Simulation summary

DFT (PBEsol) predicts that BaS$_{2}$(010) surface [C2/c] (4.7-Å-thick slab) has an electron affinity of 3.31 eV.
DFT (PBEsol) gives the neutral Cr$_{Mg}$ defect in MgScCrS$_{4}$ [Imma] (vs. pure elements, 28 atoms/cell) a ΔE$_{f}$ of 2.45 eV.
HSE06 hybrid DFT predicts that AuSbS$_{2}$(010) surface [P$\bar{1}$] (11.6-Å-thick slab) has a computed min. direct gap of 1.638 eV.
r2SCAN meta-GGA predicts that NbCo2Al3 [P4/mmm] has a density of states N(E) averaged over approximately E$_{F}$ ± 0.4 eV of 0.505 states/eV per atom.
DFT (PBEsol) predicts that ReCr$_{2}$O$_{6}$(100) surface [P4$_{2}$/mnm] (4.5-Å-thick slab) has a total magnetic moment per atom of 0.64 μ_B/atom.
HSE06 hybrid DFT predicts that Rb$_{3}$Li$_{2}$I$_{5}$(010) surface [Immm] (6.1-Å-thick slab) has a computed min. direct gap of 4.470 eV.
r2SCAN meta-GGA gives Zr$_{6}$RhAl$_{2}$ [P$\bar{6}$2m] a cell parameter a of 8.001 Å and a c of 3.359 Å.
MACE-MPA-0 (machine-learned potential) gives Ni$_{7}$Li$_{4}$Cu [Pm] a Voigt–Reuss–Hill shear modulus of 43.20 GPa, a VRH-averaged elastic modulus E of 111.9 GPa, a Γ-point frequency of the computational cell's topmost phonon branch of 473.0 cm^-1, a ΔE$_{mix}$ vs. Pmm2 Ni$_{7}$Cu$_{5}$ and Pmm2 Ni$_{7}$Li$_{5}$ of -14.75 meV/atom, a Hill-averaged Poisson ratio of 0.296 and a polycrystalline longitudinal elastic wave velocity v$_{l}$ of 4.973 km/s.